First-principles data

formula & symmetry & case & theory & remark & result \\
\hline
FeTeSe & P2/m & - & DFT (PBEsol) & - & computed gap between filled and empty levels 0.000 eV \\
CeIr$_{2}$Ge$_{2}$ & P4/nmm & - & DFT (r2SCAN) & - & net magnetic moment 0.16 μB per atom \\
MAX-phase V$_{2}$GaC & - & Fe$_{\mathrm{V}}$, 1 out of 16 & r2SCAN+rVV10 & doubtful & net spin moment of the cell 2.215 μB \\
Fe$_{2}$CoPd$_{3}$ & P4/mmm & (110) face, film thickness 3.7 Å & EAM (force field) & - & surface energy 1.76 J/m² \\
SrCaAuAl & Amm2 & (010) face, film thickness 6.5 Å & DFT (PBEsol) & - & surface energy 0.72 J/m² \\
RaGaAs & P3m1 & neutral V$_{\mathrm{Ga}}$, 27 atoms per supercell, pure elements as reference & hybrid DFT (HSE06) & doubtful: it includes the strain energy of another functional's geometry & formation energy 0.27 eV \\
ScRuCoP$_{2}$ & I$\bar{4}$m2 & (100) face, film thickness 5.7 Å & MS0 & doubtful: it includes the strain energy of another functional's geometry & surface energy 2.01 J/m² \\
cubic perovskite SrSiO$_{3}$ & - & Ir$_{\mathrm{Si}}$, 1 out of 8 & DFT (LDA) & doubtful: differences from other cells or methods may come from unequal k-meshes, smearings or other settings & largest spin moment on one atom 0.493 μB \\
IrNiSi$_{4}$ & R$\bar{3}$m & Sb$_{\mathrm{Si}}$ (4-fold site), 1 out of 16 & rev-vdW-DF2 & doubtful: it includes the strain energy of another functional's geometry & substitution energy 1.59 eV \\
HgZn$_{2}$S$_{2}$Se & R3m & neutral Zn$_{\mathrm{Hg}}$, 24-atom host supercell & DSH & - & computed widest gap near the Fermi level 1.620 eV; computed gap between filled and empty levels 1.620 eV \\
MoMnGaC & P6$_{3}$mc & neutral V$_{\mathrm{Mo}}$, 32 atoms per supercell, pure elements as reference & DFT (PBEsol) & - & formation energy 2.17 eV \\
HfSnS4 & C2/m & neutral Hf vacancy, 36-atom cell, from the pure elements & r2SCAN+D3(BJ)-ATM & - & formation energy 7.74 eV \\